Simulation summary

| crystal | symmetry | case | theory | remark | Ni 2p BE shift referenced to the Ni_i defect with charge 0 [eV] |
|---|---|---|---|---|---|
| diamond cubic elemental silicon | Fd-3m | B_Si–Ni_i pair, charge -1, atom: Ni with 1 B at 2.02 Å and 6 Si at 2.37 to 2.48 Å, part of the defect | PBEsol ΔSCF on r2SCAN geometries | such values missed their lab check, which had only other elements; one k-point can split like atoms by about 0.3 eV | -0.47 |